r2SCAN gives Ga<sub>6</sub>AlP<sub>6</sub>As (R3m, no. 160) an average volume per atom of 20.6 A^3/atom.